First-principles data

an isolated pair of neutral Mo and Pb atoms, lowest electronic state found, classical scattering by the repulsive part of the potential, by centre-of-mass energy; scalar-relativistic CCSD(T) (remark: not checked against measurements); momentum-transfer cross section at 100 eV: 5.78 Å²; momentum-transfer cross section at 300 eV: 3.67 Å²; momentum-transfer cross section at 1000 eV: 2.10 Å²; momentum-transfer cross section at 3000 eV: 1.17 Å²
gaseous GeF(NH2), name: amidofluorogermanium; ωB97M-V//ωB97X-D3(BJ); ΔE_relax (cation, neutral geometry → cation geometry): -0.73 eV